Relaxed structures from a DFT study of Fe on Si's site at the Si core of the basal 30° Shockley partial in SiC (P63mc)

They can include metastable forms and reference structures, such as a clean host or a free molecule. Learned potentials proposed many of the starting structures, and made any amorphous part.

The defect in the dipole's cell (C448FeSi447, charge +1, net moment 3 μB), relaxed in r2SCAN:
896
Lattice="19.1785 -20.1684 -0.681 18.2296 20.1684 0.7312 0 0 12.3107" pbc="T T T"
C 20.708 -0.311 0.024
Si 11.868 0.265 0.049
Si 17.143 0.312 0.038
Si 20.815 -2.2 0.143
C 15.394 -0.33 0.092
C 17.274 -17.957 0.184
Si 20.838 -17.332 0.19
C 20.889 -15.441 0.245
C 20.897 -5.352 0.247
Si 19.103 -4.729 0.233
C 19.052 -2.833 0.165
C 24.438 -2.79 0.201
Si 15.49 -2.219 0.197
Si 26.225 -2.148 0.239
C 15.555 -15.434 0.279
Si 19.116 -14.808 0.254
C 19.142 -12.913 0.287
C 24.502 -12.926 0.312
Si 15.588 -12.287 0.322
Si 20.927 -12.289 0.289
C 15.593 -10.404 0.324
C 20.933 -10.397 0.302
Si 17.37 -9.772 0.302
Si 22.714 -9.763 0.324
C 17.362 -7.879 0.286
C 22.706 -7.86 0.319
Si 15.582 -7.261 0.3
Si 20.918 -7.244 0.286
C 15.562 -5.376 0.274
Si 13.781 -4.757 0.313
Si 24.474 -4.697 0.285
C 13.741 -2.864 0.278
Si 10.249 -2.319 0.338
C 13.807 -12.905 0.361
C 10.257 -10.395 0.427
C 26.288 -10.402 0.384
Si 12.037 -9.776 0.375
Si 28.071 -9.769 0.449
C 12.033 -7.895 0.357
Si 10.253 -7.287 0.418
Si 26.285 -7.215 0.392
C 10.249 -5.416 0.422
C 26.281 -5.298 0.361
C 28.067 -7.854 0.474
Si 8.479 -4.786 0.495
Si 29.892 -4.699 0.534
C 8.486 -2.908 0.535
C 31.67 -5.345 0.59
C 29.932 -2.79 0.589
Si 4.999 -2.222 0.648
Si 8.667 0.247 0.591
C 3.22 -2.845 0.662
Si 31.754 -2.188 0.677
C 5.074 -0.328 0.746
C 31.876 -0.293 0.825
Si 3.327 0.312 0.773
Si 35.426 0.322 0.829
Si 30.144 0.369 0.871
C 3.426 2.203 0.869
Si 7.051 2.787 0.936
C 8.848 2.114 0.989
C 30.221 2.25 1.017
Si 33.748 2.848 0.952
C 7.09 4.685 0.994
Si 5.304 5.338 0.962
Si 7.112 7.86 1.039
Si 28.502 2.946 1.146
Si 10.698 5.296 1.122
Si 32.024 5.377 1.064
C 10.69 7.212 1.123
C 28.486 4.803 1.161
Si 26.708 5.415 1.246
C 26.709 7.29 1.235
Si 12.472 7.853 1.206
Si 28.488 7.902 1.172
C 12.464 9.755 1.214
Si 24.926 10.398 1.228
C 24.929 12.278 1.223
Si 12.471 12.924 1.244
C 24.975 2.261 1.336
C 12.497 4.684 1.26
C 23.177 4.756 1.33
Si 16.075 5.35 1.331
Si 21.397 5.377 1.349
C 16.052 7.247 1.285
C 21.382 7.266 1.313
Si 17.826 7.877 1.306
Si 23.152 7.897 1.288
C 17.817 9.766 1.293
C 23.149 9.774 1.267
Si 14.248 10.39 1.26
Si 19.596 10.4 1.293
C 14.252 12.293 1.279
C 19.603 12.293 1.299
Si 17.827 12.915 1.306
Si 23.158 12.908 1.269
C 17.852 14.805 1.335
C 23.174 14.79 1.299
Si 16.082 15.438 1.333
Si 21.41 15.431 1.334
C 14.34 2.189 1.427
C 19.703 2.216 1.438
Si 12.523 2.786 1.356
Si 17.913 2.838 1.434
Si 23.202 2.874 1.387
C 17.864 4.727 1.363
C 16.132 17.334 1.392
Si 17.924 17.963 1.411
Si 19.801 0.322 1.547
Si 25.028 0.375 1.498
C 18.005 19.859 1.489
C 18.057 -0.322 1.583
C 23.321 -0.297 1.566
Si 14.45 0.298 1.605
C 19.933 -17.959 1.714
Si 18.172 -17.327 1.731
C 16.393 -2.847 1.736
C 21.727 -2.823 1.705
Si 18.147 -2.211 1.692
Si 23.493 -2.182 1.707
C 12.662 -0.352 1.697
C 18.218 -15.438 1.787
Si 16.451 -14.803 1.818
Si 21.795 -14.814 1.793
C 21.82 -12.915 1.826
Si 18.254 -12.289 1.832
Si 23.607 -12.294 1.849
C 18.26 -10.401 1.839
Si 20.039 -9.767 1.838
C 14.694 -7.882 1.848
C 20.031 -7.871 1.826
Si 18.247 -7.253 1.818
C 18.225 -5.365 1.784
C 23.581 -5.332 1.824
Si 16.44 -4.74 1.795
Si 21.779 -4.719 1.781
C 27.198 -2.731 1.836
Si 12.827 -2.235 1.81
C 16.472 -12.912 1.851
Si 12.925 -12.276 1.911
C 12.927 -10.401 1.905
C 23.61 -10.395 1.869
Si 14.703 -9.772 1.866
Si 25.394 -9.761 1.913
C 25.388 -7.847 1.92
Si 12.913 -7.267 1.884
Si 23.597 -7.232 1.863
C 12.894 -5.381 1.868
Si 11.113 -4.759 1.944
Si 27.187 -4.667 1.91
Si 9.364 -9.776 1.975
C 9.362 -7.901 1.962
Si 7.589 -7.277 2.022
Si 28.966 -7.226 2.03
C 7.598 -5.402 2.045
C 28.974 -5.315 2.045
C 11.067 -2.833 1.952
Si 5.838 -4.751 2.104
Si 7.665 -2.26 2.116
Si 29.033 -2.17 2.125
Si 32.581 -4.721 2.152
C 5.876 -2.857 2.161
C 32.629 -2.822 2.215
Si 2.349 -2.209 2.211
C 7.827 -0.368 2.194
Si 34.433 -2.201 2.256
C 2.421 -0.314 2.289
Si 0.67 0.319 2.309
Si 6.027 0.287 2.275
C 29.2 -0.276 2.384
C 34.519 -0.305 2.354
Si 32.765 0.333 2.385
C 6.126 2.174 2.442
Si 4.346 2.82 2.426
Si 27.576 0.537 2.459
C 32.85 2.221 2.486
C 4.395 4.713 2.485
Si 9.781 2.727 2.619
Si 31.107 2.869 2.558
C 9.791 4.646 2.625
C 31.128 4.751 2.609
Si 8.001 5.309 2.558
C 8.008 7.222 2.584
C 27.596 2.34 2.691
Si 29.373 5.412 2.692
C 29.375 7.287 2.701
Si 9.793 7.849 2.652
C 9.787 9.756 2.678
Si 11.569 10.392 2.744
Si 25.826 2.927 2.84
C 25.824 4.79 2.805
Si 13.394 5.329 2.801
C 13.375 7.232 2.76
C 24.042 7.281 2.825
Si 15.153 7.867 2.811
Si 20.491 7.886 2.849
Si 25.816 7.903 2.78
C 15.143 9.76 2.806
C 20.485 9.771 2.831
C 25.815 9.774 2.759
Si 16.925 10.395 2.829
Si 22.261 10.402 2.81
C 11.569 12.302 2.768
C 16.931 12.292 2.84
C 22.267 12.29 2.811
Si 15.152 12.916 2.827
Si 20.495 12.915 2.838
C 11.607 2.135 2.898
C 22.347 2.232 2.947
C 15.19 4.714 2.87
C 20.524 4.738 2.9
Si 18.741 5.363 2.895
Si 24.047 5.401 2.853
C 18.72 7.256 2.853
C 15.176 14.809 2.856
C 20.516 14.801 2.867
Si 18.75 15.435 2.884
C 18.795 17.33 2.939
C 26.032 -0.256 3.039
C 17.036 2.206 2.982
Si 15.237 2.824 2.954
Si 20.566 2.851 2.964
C 15.403 -0.335 3.137
C 20.688 -0.312 3.11
Si 17.147 0.31 3.096
Si 22.424 0.338 3.076
C 19.047 -2.835 3.246
Si 20.808 -2.2 3.224
C 17.273 -17.956 3.26
Si 20.84 -17.332 3.265
C 20.89 -15.441 3.322
Si 19.117 -14.808 3.331
C 15.563 -5.377 3.349
C 20.895 -5.354 3.326
Si 19.102 -4.73 3.313
C 13.742 -2.868 3.335
C 24.441 -2.79 3.277
Si 15.49 -2.223 3.262
Si 26.225 -2.141 3.307
Si 11.791 0.254 3.298
C 15.555 -15.433 3.355
C 13.808 -12.903 3.438
C 19.142 -12.912 3.365
C 24.5 -12.923 3.39
Si 15.588 -12.286 3.398
Si 20.927 -12.289 3.367
C 15.593 -10.404 3.398
C 20.932 -10.397 3.38
Si 17.37 -9.771 3.378
Si 22.714 -9.764 3.402
C 12.033 -7.895 3.434
C 17.362 -7.879 3.362
C 22.705 -7.861 3.397
Si 15.582 -7.262 3.377
Si 20.917 -7.245 3.365
C 26.279 -5.302 3.44
Si 13.782 -4.759 3.386
Si 24.474 -4.696 3.363
C 10.257 -10.393 3.504
C 26.288 -10.402 3.462
Si 12.037 -9.775 3.451
Si 28.071 -9.769 3.527
Si 10.253 -7.288 3.486
Si 26.284 -7.216 3.47
C 10.248 -5.418 3.492
C 28.067 -7.854 3.551
Si 8.476 -4.792 3.584
Si 29.891 -4.698 3.617
C 8.474 -2.918 3.646
Si 10.229 -2.317 3.598
C 31.669 -5.346 3.667
C 3.221 -2.845 3.733
C 29.926 -2.791 3.675
Si 5 -2.222 3.717
Si 31.744 -2.188 3.758
C 5.084 -0.327 3.789
Si 3.332 0.312 3.83
Si 8.594 0.262 3.841
C 31.835 -0.291 3.902
Si 35.426 0.323 3.903
C 3.429 2.202 3.944
Si 30.086 0.366 3.983
Si 7.037 2.802 4.021
Si 33.747 2.849 4.028
Si 5.301 5.343 4.04
C 8.812 2.138 4.085
C 30.198 2.244 4.092
C 7.082 4.696 4.074
Si 32.024 5.378 4.141
Si 7.111 7.86 4.117
C 10.218 -0.508 4.161
Si 28.471 2.924 4.231
C 28.479 4.792 4.238
Si 10.699 5.297 4.196
C 10.69 7.212 4.199
Si 28.486 7.905 4.249
C 12.503 4.689 4.331
Si 26.708 5.417 4.325
C 26.709 7.292 4.312
Si 12.472 7.852 4.283
C 12.464 9.755 4.292
C 23.149 9.776 4.345
Si 14.248 10.39 4.338
Si 24.926 10.399 4.306
C 24.929 12.28 4.3
Si 12.471 12.923 4.322
Si 23.159 12.909 4.345
C 24.989 2.261 4.405
Si 12.536 2.796 4.428
C 17.862 4.726 4.442
C 23.179 4.755 4.407
Si 16.073 5.349 4.409
Si 21.399 5.376 4.426
C 16.051 7.246 4.363
C 21.383 7.266 4.39
Si 17.826 7.877 4.384
Si 23.152 7.898 4.366
C 17.817 9.766 4.37
Si 19.596 10.4 4.371
C 14.252 12.293 4.356
C 19.603 12.292 4.377
Si 17.827 12.915 4.384
C 17.852 14.805 4.413
C 23.174 14.791 4.372
Si 16.082 15.438 4.41
Si 21.411 15.431 4.409
Si 25.088 0.374 4.543
C 14.357 2.191 4.499
C 19.7 2.216 4.519
Si 17.91 2.836 4.513
Si 23.212 2.871 4.462
C 16.132 17.334 4.467
Si 17.924 17.964 4.487
C 23.352 -0.29 4.611
Si 19.788 0.32 4.63
C 18.003 19.859 4.566
C 18.037 -0.321 4.666
Si 14.536 0.297 4.668
C 19.937 -17.96 4.79
Si 18.173 -17.328 4.807
C 16.381 -2.843 4.815
C 21.73 -2.821 4.78
Si 18.139 -2.21 4.771
Si 23.497 -2.178 4.778
C 12.847 -0.368 4.754
C 18.218 -15.438 4.864
Si 16.451 -14.802 4.895
Si 21.791 -14.811 4.872
C 16.472 -12.911 4.928
C 21.818 -12.913 4.904
Si 18.254 -12.288 4.909
Si 23.607 -12.294 4.928
C 18.26 -10.401 4.917
C 23.61 -10.395 4.947
Si 14.708 -9.777 4.944
Si 20.039 -9.768 4.916
C 14.705 -7.895 4.925
C 20.029 -7.871 4.905
Si 18.245 -7.253 4.896
Si 23.596 -7.233 4.94
C 12.927 -5.42 4.946
C 18.221 -5.364 4.862
C 23.581 -5.335 4.9
Si 16.434 -4.738 4.874
Si 21.78 -4.718 4.858
C 27.192 -2.733 4.908
Si 12.873 -2.262 4.884
Si 12.925 -12.274 4.987
C 12.928 -10.398 4.983
Si 25.394 -9.761 4.992
C 9.365 -7.894 5.041
C 25.388 -7.847 4.999
Si 12.93 -7.287 4.961
Si 11.153 -4.839 5.019
Si 27.186 -4.664 4.987
C 11.167 -3.01 5.021
Si 9.366 -9.772 5.053
Si 7.588 -7.279 5.101
Si 28.965 -7.227 5.108
C 7.59 -5.407 5.125
C 28.973 -5.318 5.123
Si 5.829 -4.757 5.182
Si 32.583 -4.723 5.228
C 5.843 -2.871 5.241
Si 7.602 -2.252 5.198
Si 29.019 -2.15 5.213
C 32.633 -2.825 5.287
Si 2.356 -2.209 5.288
Si 34.434 -2.201 5.33
C 7.615 -0.359 5.295
C 2.44 -0.314 5.364
C 34.521 -0.305 5.422
Si 0.679 0.318 5.384
Si 5.93 0.303 5.366
Si 32.769 0.334 5.449
C 29.151 -0.259 5.491
C 6.102 2.188 5.523
Si 4.335 2.832 5.506
C 32.847 2.222 5.558
Si 31.1 2.868 5.629
C 4.389 4.721 5.563
Si 8.003 5.31 5.635
Si 9.799 2.74 5.687
C 9.797 4.653 5.702
C 31.127 4.752 5.682
C 8.008 7.223 5.662
Si 9.793 7.848 5.73
C 27.586 2.368 5.777
Si 29.372 5.418 5.759
C 13.373 7.23 5.839
C 29.376 7.291 5.775
C 9.787 9.756 5.756
C 25.816 9.777 5.837
Si 11.569 10.392 5.821
C 11.569 12.302 5.846
C 10.244 -0.516 5.9
Si 25.832 2.932 5.912
C 25.82 4.797 5.884
Si 13.392 5.326 5.882
Si 24.047 5.403 5.93
C 18.721 7.256 5.93
C 24.041 7.284 5.902
Si 15.153 7.866 5.889
Si 20.492 7.886 5.927
Si 25.816 7.905 5.857
C 15.143 9.76 5.883
C 20.486 9.771 5.909
Si 16.925 10.394 5.906
Si 22.262 10.403 5.889
C 16.931 12.291 5.918
C 22.269 12.291 5.889
Si 15.153 12.915 5.905
Si 20.496 12.915 5.916
C 15.178 14.808 5.933
C 20.518 14.802 5.945
C 11.637 2.154 5.958
C 22.357 2.23 6.022
Si 15.233 2.823 6.036
Si 20.573 2.849 6.041
C 15.189 4.713 5.951
C 20.527 4.736 5.978
Si 18.743 5.362 5.972
Si 18.751 15.436 5.961
C 18.799 17.331 6.016
C 25.943 -0.287 6.073
Si 22.45 0.337 6.137
Si 27.584 0.551 6.146
C 17.034 2.206 6.065
C 15.394 -0.331 6.249
C 20.705 -0.312 6.181
Si 11.868 0.265 6.204
Si 17.143 0.312 6.196
C 17.273 -17.956 6.334
Si 20.838 -17.332 6.345
C 19.05 -2.834 6.321
Si 20.813 -2.201 6.299
C 15.554 -15.433 6.431
C 20.889 -15.441 6.4
Si 19.116 -14.808 6.41
C 19.142 -12.913 6.443
Si 20.927 -12.289 6.445
C 17.362 -7.879 6.442
Si 20.917 -7.245 6.442
C 15.562 -5.376 6.43
C 20.896 -5.353 6.403
Si 19.103 -4.729 6.389
Si 24.47 -4.699 6.44
C 13.741 -2.864 6.434
C 24.429 -2.801 6.352
Si 15.49 -2.22 6.353
Si 26.204 -2.143 6.367
C 13.806 -12.903 6.515
C 24.502 -12.926 6.468
Si 15.587 -12.286 6.477
C 15.593 -10.404 6.479
C 20.932 -10.397 6.458
C 26.288 -10.402 6.54
Si 12.037 -9.775 6.53
Si 17.37 -9.771 6.457
Si 22.714 -9.763 6.48
C 12.033 -7.894 6.512
C 22.706 -7.86 6.476
Si 15.582 -7.261 6.455
Si 26.284 -7.214 6.549
C 26.279 -5.299 6.518
Si 13.781 -4.757 6.469
Si 10.249 -2.319 6.493
C 10.258 -10.395 6.582
Si 28.071 -9.769 6.605
C 28.067 -7.854 6.629
Si 10.253 -7.287 6.573
C 10.249 -5.416 6.577
C 31.673 -5.349 6.744
Si 8.479 -4.786 6.651
Si 29.896 -4.7 6.691
C 8.486 -2.908 6.69
C 29.939 -2.799 6.744
Si 8.667 0.247 6.747
C 3.22 -2.845 6.817
Si 4.999 -2.222 6.803
Si 31.757 -2.192 6.83
C 5.074 -0.328 6.901
Si 3.326 0.312 6.928
C 31.883 -0.296 6.971
Si 30.15 0.348 7.042
Si 35.428 0.323 6.975
C 3.426 2.203 7.024
C 8.847 2.114 7.144
Si 7.051 2.787 7.092
Si 33.747 2.849 7.101
C 7.09 4.685 7.15
Si 5.304 5.338 7.117
C 30.205 2.244 7.167
Si 32.022 5.378 7.216
Si 7.112 7.86 7.195
Si 28.484 2.972 7.292
C 28.49 4.824 7.316
Si 10.698 5.296 7.277
C 10.69 7.212 7.279
Si 28.488 7.903 7.327
C 12.497 4.684 7.415
Si 26.71 5.422 7.4
C 16.052 7.246 7.44
C 26.708 7.295 7.39
Si 12.472 7.853 7.361
Si 23.152 7.898 7.444
C 12.464 9.755 7.37
C 17.817 9.766 7.448
C 23.149 9.775 7.423
Si 14.248 10.39 7.416
Si 19.596 10.4 7.448
Si 24.926 10.398 7.385
C 14.253 12.292 7.434
C 24.929 12.278 7.379
Si 12.473 12.922 7.399
Si 23.158 12.908 7.425
C 24.998 2.252 7.484
Si 12.523 2.786 7.512
Si 23.22 2.867 7.54
C 17.865 4.726 7.519
C 23.182 4.753 7.485
Si 16.075 5.35 7.486
Si 21.401 5.374 7.504
C 21.384 7.265 7.468
Si 17.827 7.877 7.462
C 19.603 12.292 7.454
Si 17.828 12.915 7.461
C 17.852 14.805 7.49
C 23.174 14.79 7.455
Si 16.082 15.438 7.487
Si 21.41 15.431 7.49
C 16.133 17.334 7.543
Si 25.072 0.355 7.62
C 14.34 2.189 7.582
C 19.706 2.216 7.595
Si 17.915 2.838 7.59
Si 17.925 17.964 7.563
C 18.005 19.859 7.639
C 18.061 -0.322 7.741
C 23.345 -0.297 7.704
Si 19.806 0.321 7.705
Si 18.149 -2.21 7.849
Si 14.45 0.298 7.761
C 19.933 -17.959 7.868
Si 18.171 -17.328 7.885
C 18.217 -15.439 7.942
Si 21.794 -14.815 7.949
C 18.225 -5.364 7.94
Si 21.78 -4.719 7.937
C 16.394 -2.847 7.892
C 21.729 -2.822 7.86
Si 23.498 -2.184 7.857
C 12.662 -0.352 7.853
Si 16.45 -14.804 7.972
C 16.472 -12.912 8.006
C 21.82 -12.915 7.981
Si 18.254 -12.289 7.987
Si 23.607 -12.294 8.005
C 18.26 -10.401 7.994
C 23.61 -10.395 8.024
Si 14.703 -9.771 8.021
Si 20.039 -9.767 7.994
C 14.694 -7.882 8.003
C 20.031 -7.871 7.983
Si 12.913 -7.267 8.039
Si 18.247 -7.253 7.974
Si 23.597 -7.231 8.019
C 12.894 -5.381 8.024
C 23.581 -5.334 7.981
Si 16.44 -4.74 7.951
C 27.208 -2.717 7.98
Si 12.827 -2.235 7.965
Si 12.926 -12.275 8.067
C 12.927 -10.4 8.061
Si 9.364 -9.777 8.131
Si 25.394 -9.761 8.069
C 9.362 -7.902 8.118
C 25.388 -7.846 8.077
Si 11.113 -4.759 8.1
Si 27.191 -4.656 8.061
C 11.067 -2.834 8.107
Si 7.589 -7.277 8.178
Si 28.966 -7.226 8.185
C 7.598 -5.403 8.2
C 28.975 -5.316 8.2
Si 5.838 -4.751 8.259
Si 32.584 -4.724 8.306
C 5.876 -2.857 8.317
Si 7.665 -2.26 8.271
Si 29.057 -2.161 8.283
C 7.827 -0.368 8.35
C 32.636 -2.826 8.367
Si 2.349 -2.209 8.366
Si 34.438 -2.201 8.409
C 2.42 -0.314 8.443
Si 6.026 0.287 8.43
C 34.536 -0.306 8.501
Si 0.669 0.319 8.463
Si 32.789 0.332 8.528
Si 27.647 0.545 8.515
C 29.29 -0.293 8.586
C 6.126 2.174 8.598
C 32.856 2.221 8.634
Si 4.345 2.82 8.581
C 4.395 4.713 8.64
Si 31.11 2.868 8.701
Si 8.001 5.309 8.713
C 8.008 7.222 8.739
Si 9.781 2.727 8.775
C 9.791 4.646 8.78
C 31.13 4.752 8.761
Si 29.375 5.415 8.844
Si 9.793 7.849 8.807
C 9.787 9.757 8.833
C 27.624 2.365 8.857
C 13.375 7.232 8.916
C 29.377 7.29 8.859
Si 25.817 7.902 8.936
C 25.816 9.774 8.916
Si 11.569 10.392 8.899
C 11.569 12.302 8.924
Si 25.855 2.921 8.987
C 15.19 4.714 9.026
C 25.829 4.789 8.959
Si 13.394 5.329 8.956
Si 24.053 5.398 9.006
C 18.721 7.255 9.008
C 24.044 7.28 8.98
Si 15.153 7.866 8.967
Si 20.492 7.886 9.004
C 15.143 9.76 8.961
C 20.485 9.77 8.986
Si 16.925 10.395 8.984
Si 22.261 10.402 8.966
C 16.932 12.292 8.996
C 22.267 12.289 8.967
Si 15.153 12.915 8.982
Si 20.495 12.915 8.993
C 15.179 14.808 9.011
C 20.516 14.801 9.023
Si 18.749 15.436 9.039
C 11.607 2.135 9.053
C 17.037 2.206 9.138
C 22.358 2.23 9.099
Si 15.237 2.824 9.11
Si 20.574 2.849 9.118
C 20.527 4.736 9.056
Si 18.743 5.362 9.05
C 18.794 17.33 9.094
C 26.066 -0.243 9.181
Si 22.452 0.338 9.223
C 15.404 -0.335 9.292
C 20.707 -0.311 9.267
Si 17.148 0.311 9.252
C 17.274 -17.957 9.415
Si 20.839 -17.333 9.42
C 19.051 -2.833 9.402
C 24.45 -2.785 9.428
Si 15.49 -2.223 9.418
Si 20.815 -2.199 9.379
Si 26.235 -2.119 9.446
C 15.556 -15.434 9.51
C 20.889 -15.442 9.477
Si 19.116 -14.808 9.487
C 19.142 -12.913 9.52
C 24.5 -12.923 9.545
Si 20.927 -12.289 9.522
C 20.932 -10.397 9.535
Si 17.37 -9.772 9.534
C 17.362 -7.879 9.518
Si 15.582 -7.262 9.533
Si 20.917 -7.244 9.521
C 15.563 -5.377 9.504
C 20.896 -5.352 9.483
Si 13.782 -4.759 9.541
Si 19.103 -4.729 9.468
Si 24.478 -4.69 9.516
C 13.742 -2.868 9.49
Si 11.791 0.254 9.453
C 13.808 -12.904 9.594
Si 15.588 -12.287 9.553
C 15.593 -10.404 9.554
C 26.288 -10.402 9.617
Si 12.037 -9.776 9.607
Si 22.714 -9.763 9.557
C 12.033 -7.895 9.589
C 22.706 -7.861 9.554
Si 10.253 -7.288 9.641
Si 26.286 -7.212 9.625
C 10.247 -5.418 9.648
C 26.284 -5.294 9.593
C 10.257 -10.395 9.661
Si 28.071 -9.769 9.682
C 28.067 -7.853 9.707
Si 8.476 -4.792 9.74
C 31.673 -5.349 9.823
Si 29.896 -4.704 9.771
C 8.474 -2.919 9.801
C 29.942 -2.804 9.828
Si 10.228 -2.317 9.754
C 3.22 -2.845 9.889
Si 5 -2.222 9.872
Si 31.762 -2.188 9.911
C 5.083 -0.327 9.945
Si 3.33 0.312 9.985
Si 8.594 0.262 9.996
C 31.907 -0.295 10.052
Si 35.429 0.321 10.059
Si 30.173 0.353 10.105
C 3.429 2.202 10.099
C 8.812 2.138 10.24
C 30.231 2.241 10.244
Si 7.037 2.802 10.176
Si 33.749 2.848 10.181
C 7.082 4.695 10.229
Si 5.301 5.343 10.196
C 10.218 -0.508 10.316
Si 32.024 5.378 10.294
Si 7.112 7.86 10.272
Si 28.504 2.913 10.364
C 28.489 4.79 10.402
Si 10.699 5.297 10.352
C 10.69 7.212 10.355
Si 12.472 7.852 10.438
Si 28.487 7.903 10.407
C 12.464 9.755 10.447
C 12.503 4.689 10.486
Si 26.714 5.409 10.478
C 16.051 7.246 10.518
C 21.384 7.265 10.546
C 26.711 7.286 10.468
Si 17.826 7.877 10.539
Si 23.153 7.896 10.52
C 17.817 9.766 10.526
C 23.15 9.774 10.501
Si 14.248 10.39 10.493
Si 19.596 10.4 10.526
Si 24.926 10.399 10.461
C 14.253 12.292 10.512
C 19.603 12.292 10.532
C 24.929 12.279 10.456
Si 12.473 12.922 10.477
Si 17.827 12.915 10.539
Si 23.159 12.908 10.5
C 23.174 14.791 10.528
C 24.998 2.269 10.558
Si 12.536 2.796 10.583
Si 23.217 2.871 10.614
C 17.863 4.725 10.597
C 23.181 4.754 10.562
Si 16.074 5.349 10.564
Si 21.401 5.375 10.581
C 17.852 14.805 10.569
Si 16.082 15.438 10.565
Si 21.41 15.431 10.565
C 16.133 17.334 10.623
Si 17.925 17.963 10.643
Si 25.13 0.392 10.689
C 14.357 2.191 10.654
C 19.702 2.215 10.671
Si 17.912 2.836 10.667
C 18.006 19.859 10.722
C 18.042 -0.32 10.819
C 23.384 -0.286 10.776
Si 14.536 0.297 10.822
Si 19.795 0.321 10.783
C 19.936 -17.96 10.947
C 21.738 -2.817 10.936
Si 18.142 -2.209 10.926
Si 23.509 -2.175 10.931
C 12.847 -0.367 10.909
Si 18.173 -17.329 10.964
C 18.218 -15.44 11.02
Si 21.791 -14.811 11.027
C 18.222 -5.364 11.018
Si 16.435 -4.738 11.029
Si 21.783 -4.716 11.013
C 16.383 -2.843 10.97
Si 12.873 -2.262 11.039
Si 16.451 -14.804 11.05
C 16.472 -12.912 11.084
C 21.818 -12.913 11.059
Si 12.926 -12.276 11.144
Si 18.254 -12.289 11.065
Si 23.607 -12.294 11.083
C 12.928 -10.4 11.138
C 18.26 -10.401 11.072
C 23.61 -10.395 11.103
Si 14.708 -9.778 11.099
Si 20.039 -9.768 11.071
Si 25.394 -9.761 11.146
C 14.705 -7.895 11.081
C 20.029 -7.871 11.06
Si 12.93 -7.287 11.117
Si 18.245 -7.253 11.052
Si 23.598 -7.23 11.095
C 12.927 -5.42 11.101
C 23.584 -5.33 11.055
Si 27.189 -4.658 11.14
C 27.197 -2.713 11.067
Si 9.366 -9.773 11.208
C 9.365 -7.894 11.196
C 25.389 -7.846 11.153
Si 11.153 -4.839 11.174
C 11.167 -3.01 11.176
Si 7.588 -7.279 11.257
Si 28.965 -7.227 11.263
C 7.59 -5.407 11.28
C 28.972 -5.317 11.278
Si 5.828 -4.757 11.337
Si 29.036 -2.15 11.347
Si 32.584 -4.723 11.384
C 5.843 -2.871 11.396
C 32.636 -2.825 11.448
Si 7.602 -2.252 11.353
Si 2.356 -2.209 11.444
C 7.614 -0.359 11.45
Si 34.437 -2.201 11.489
C 2.439 -0.314 11.521
Si 0.678 0.318 11.542
Si 5.929 0.303 11.521
C 29.289 -0.259 11.605
C 34.533 -0.306 11.587
Si 32.786 0.332 11.61
C 6.101 2.188 11.678
C 32.857 2.221 11.717
Si 4.335 2.832 11.661
C 4.389 4.721 11.718
Si 9.799 2.74 11.842
Si 31.114 2.87 11.781
C 31.131 4.752 11.84
Si 8.003 5.31 11.79
C 8.008 7.223 11.817
C 27.607 2.363 11.938
C 9.797 4.653 11.857
Si 29.376 5.413 11.918
C 29.377 7.288 11.934
Si 9.793 7.848 11.885
C 9.787 9.756 11.911
C 25.827 4.783 12.041
Si 13.392 5.326 12.037
C 13.373 7.23 11.994
Si 15.152 7.866 12.045
Si 25.818 7.902 12.012
C 15.143 9.76 12.039
C 25.817 9.775 11.992
Si 11.569 10.392 11.977
Si 22.262 10.403 12.043
C 11.569 12.303 12.001
C 22.268 12.291 12.044
C 10.244 -0.516 12.055
Fe 27.614 0.478 12.081
C 11.637 2.154 12.113
Si 25.823 2.911 12.076
C 15.189 4.713 12.106
C 20.526 4.736 12.132
Si 18.742 5.362 12.127
Si 24.048 5.397 12.085
C 18.72 7.256 12.085
C 24.044 7.279 12.058
Si 20.492 7.886 12.082
C 20.486 9.771 12.064
Si 16.925 10.394 12.062
C 16.931 12.292 12.073
Si 15.153 12.915 12.06
Si 20.496 12.915 12.071
C 15.178 14.808 12.089
C 20.518 14.802 12.1
Si 18.751 15.436 12.117
C 17.034 2.206 12.219
C 22.356 2.231 12.175
Si 15.233 2.823 12.19
Si 20.571 2.849 12.194
C 18.798 17.331 12.173
C 25.92 -0.261 12.332
Si 22.453 0.339 12.294
